With GGA-PBEsol, we obtain for a random distribution of Ni on the Rh sublattice of RhAl (space group Pm-3m) (24% of Rh sites, equivalent to 11.8 per 100 total lattice sites) an atomic RMSD from ideal lattice sites of 0.04 Å and a largest principal strain against the perfect crystal at equal volume, in any cell, uncertain by up to 2 points of 0.3 %.